First-principles data

Ir(211) with adsorbed cyclo-C(CCH)CCHCHCH | rev-vdW-DF2 | shortest adsorbate-to-substrate C–Ir bond distance: 1.99 Å | maximum C–C bond distance in the adsorbate: 1.49 Å